Computed values

compound, space group, functional, calculated energy band gap [eV]
In4AlBi2Sb3, P1, PBEsol, 0.00